Calculated properties

r2SCAN+rVV10 run on Y2Te3 in C2/m finished: energy above the convex hull = 0.0 meV atom⁻¹, cohesive energy = 4.92 eV/atom, crystal density = 5.39 g/cm3, ΔEf with SOC = -1.675 eV/atom
r2SCAN run on MnNiZnGa intermetallic in F-43m finished: spontaneous magnetization = 0.91 T, spin polarization at the Fermi level = -23 %
r2SCAN run on Li3Y2TiS6 in C2/m finished: E_f = -1.93 eV/atom
r2SCAN run on La4ScAg3 intermetallic in Pmmm finished: C11 = 60.9 GPa, C12 = 38.5 GPa, C13 = 38.4 GPa, C22 = 79.5 GPa, C23 = 30.2 GPa, C33 = 78.5 GPa
r2SCAN+rVV10 shifted to the HSE06 gap run on C10H18CdN4O8 in C2/m finished: index of refraction along b at a wavelength of 589 nm = 1.52, refractive index at 589 nm in a direction 25° from the a axis = 1.77, refractive index (589 nm, 47° from c) = 1.80
r2SCAN run on Ni2RhPt6 in C2/m finished: E_f = -0.08 eV/atom
r2SCAN shifted to the HSE06 gap run on Sc2P3N7 in P-421m finished: ordinary index no at 589 nm (E ⊥ c) = 2.26, refractive index along the c axis at 589 nm = 2.35
r2SCAN+rVV10 run on strontium zinc antimonide SrZn2Sb2 in Amm2 finished: strontium 4d density of states at the Fermi energy per eV per strontium atom = 0.039, zinc 3d density of states at the Fermi energy per eV per zinc atom = 0.005, antimony 5s density of states at the Fermi energy per eV per antimony atom = 0.00, antimony 5p density of states at the Fermi energy per eV per antimony atom = 0.15
r2SCAN run on TaNi6Zn intermetallic in P-6m2 finished: Im ε_inter at ħω = 0.5 eV = 74, Im ε_inter at ħω = 0.75 eV = 72, Im ε_inter at ħω = 1 eV = 62, Im ε_inter at ħω = 1.25 eV = 44, Im ε_inter at ħω = 1.5 eV = 35, Im ε_inter at ħω = 2 eV = 31
r2SCAN run on CoNi6Zn intermetallic in P4/mmm finished: optical reflectivity R at 450 nm = 64 %, optical reflectivity R at 550 nm = 69 %, optical reflectivity R at 633 nm = 69 %, optical reflectivity R at 650 nm = 69 %
r2SCAN+rVV10 run on potassium cerium zirconium sulfide K3Ce3ZrS8 in R-3m finished: spontaneous magnetization = 0.027 T
r2SCAN run on bismuth magnesium platinum oxide BiMgPtO6 in P42nm finished: mean Bader charge on bismuth atoms = 2.57 e, mean Bader charge on magnesium atoms = 1.77 e, mean Bader charge on platinum atoms = 1.92 e, mean Bader charge on oxygen atoms = -1.04 e